Compound, Case, Theory, Remark, log₁₀ of the barrier-crossing rate (s⁻¹ per free site) from the gas phase at 250 °C and 1 Torr, log₁₀ of the barrier-crossing rate (s⁻¹ per free site) from the gas phase at 600 °C and 1 Torr
β-Si3N4(0001) with 6.0 NH2 and 6.0 NH per nm², "etch step (*N)2(*NH)SiH + HCl(g) → (*N)2(*NH)SiCl + H2(g) (HCl replacing H), 1.50 nm² cell", transition-state theory on HSE06-D3(BJ)//r2SCAN+rVV10, r2SCAN+rVV10 missed its lab check on barriers; a higher saddle may lie on the way, -5.7, -2.1